Compound & Space group & Case & Functional & Remark & Result \\
\hline
MnCu$_{4}$S$_{5}$ & I$\bar{4}$, no. 82 & (100) slab, 16.2 Å thick film & PBEsol & - & mean nearest-neighbor separation 2.156 Å; slab thickness d between the centres of the outermost atoms 14.98 Å; minimum interatomic distance 2.045 Å \\
WMoS$_{2}$Se$_{2}$ & C2/m, no. 12 & - & HSE06+D3 & - & V/N 19.3 Å^3/atom \\
Ag$_{2}$ZnCl$_{4}$ & I$\bar{4}$, no. 82 & - & TASK & - & calculated largest spacing between adjacent energy levels near the Fermi level 3.919 eV; calculated E$_{LUMO}$ − E$_{HOMO}$ 3.919 eV \\
MgZrPd$_{2}$ & P4/mmm, no. 123 & - & LDA & - & electronic density of states near the Fermi level (within about 0.2 eV) 0.765 states/eV per atom; average electron speed at the Fermi level 4.420 10⁵ m/s \\
CoPSe & P213 & (001) surface, 11.0 Å film & HSEsol & - & conduction band minimum below the vacuum level 4.65 eV \\
Mg$_{2}$Y$_{3}$Ag & P4/mmm, no. 123 & neutral Ag vacancy defect (VAg), 24 atoms/cell & vdW-DF3-opt2 & - & electronic density of states near the Fermi level (within about 0.4 eV) 1.076 states/eV per atom \\
La$_{2}$Pd$_{3}$IrSn$_{4}$ & P$\bar{4}$m2, no. 115 & neutral La vacancy defect (VLa), 30 atoms/cell & HSE06 & - & electronic density of states near the Fermi level (within about 0.4 eV) 0.436 states/eV per atom \\
Ni$_{3}$CuAl$_{2}$ & Cmmm, no. 65 & (100) slab, 6.9 Å thick film & HSE06 & - & electronic density of states near the Fermi level (within about 0.2 eV) 0.467 states/eV per atom \\
InGa$_{6}$PN$_{3}$Sb$_{3}$ & Cm, no. 8 & - & PBEsol & - & V/N 18.8 Å^3/atom \\
Pd$_{6}$Cu$_{5}$Ge & Cmmm, no. 65 & - & PBEsol & - & Debye temperature from elastic wave velocities 292.5 K \\
YScGa$_{2}$N$_{4}$ & P2/m, no. 10 & neutral Y vacancy defect (VY), 32-atom simulation cell, with respect to the elemental phases & r2SCAN & - & formation energy E$_{f}$ 8.20 eV \\
dihafnium silicide & P$\bar{6}$2m, no. 189 & (10$\bar{1}$0) slab, 18.8 Å thick film & r2SCAN+SOC & - & electronic density of states near the Fermi level (within about 0.2 eV) 0.598 states/eV per atom \\
Ba$_{4}$Mg$_{4}$Ag$_{4}$Al$_{3}$Ga & R3m, no. 160 & - & r2SCAN & - & formation energy from the elements -0.21 eV atom⁻¹ \\
Nb3Mn2Ru & P4/mmm & Hf substituting for Nb (next to 8 Mn and 6 Nb), 1 in 12 & PET-OMAD-S (machine-learned potential) & - & substitution energy E$_{sub}$ -0.50 eV \\
In3Ga3AlAs7 & P1 & neutral As-on-In antisite (site 2 of 3), 28-atom cell, from the pure elements & LDA & doubtful: it includes the strain energy of another functional's geometry & formation energy E$_{f}$ 1.67 eV \\
Ba$_{2}$MnO$_{4}$ & I4/mmm, no. 139 & (001) slab, 13.1 Å thick film & vdW-DF-cx & not the ground state & electronic density of states near the Fermi level (within about 0.2 eV) 0.206 states/eV per atom; spin polarization near the Fermi level 99.84 %; largest local spin magnetic moment μ$_{spin}$ 2.581 μB \\